Calculated properties

When the initial uptake of tricarbonyl(trimethylenemethane)ruthenium with no inhibitor on bare WC(0001), ending in W versus amorphous SiO2 with 4.1 OH per nm² (precursor at 10 Pa) is calculated with transition-state theory on optB88-vdW//r2SCAN+rVV10 (no better than guessing on published processes) (remark: r2SCAN+rVV10 missed its lab check on sticking probabilities; first steps on ideal surfaces, not a film's selectivity; one patch of a glass that a learned potential made; the limits are for a further step that takes 1 s or no time; the reference surface relaxed to a lower form; the slab has a lower form; this approach missed its lab check on selectivity; uptake on WC(0001) may be too high), the lower limit of log10 of the uptake rate on WC(0001) over that on SiO2 (250 °C) is 4.7, the lower limit of log10 of the uptake rate on WC(0001) over that on SiO2 (350 °C) is 4.8, the upper limit of log10 of the uptake rate on WC(0001) over that on SiO2 (250 °C) is 6.9 and the upper limit of log10 of the uptake rate on WC(0001) over that on SiO2 (350 °C) is 8.7.